Q: What does PBEsol give for RbTlBr4 (rubidium thallium bromide) (P2_1/c) (remark: doubtful)?
A: The direction-averaged optical dielectric constant is 4.855 and the directionally averaged long-wavelength refractive index is 2.203.

Q: What does PBE give for GeSiO4 (F-43m) (on the lattice of ZrSiO4) (remark: doubtful)?
A: The direction-averaged optical dielectric constant is 2.636 and the directionally averaged long-wavelength refractive index is 1.624.

As measured, GaP (zincblende, F-43m) has an electronic permittivity of 9.11 (300 K, derived from refractive index data).
Task: estimate the PBE result for gallium phosphide (GaP) (R-3m) (remark: doubtful).
Answer: direction-averaged optical dielectric constant 12.61

Task: estimate the PBEsol result for RbCdBr3 (Pm-3m) (remark: doubtful).
Answer: direction-averaged optical dielectric constant 4.296 and directionally averaged long-wavelength refractive index 2.073